NaK5O2Po (No. 123) by PBEsol -> bulk modulus 20 GPa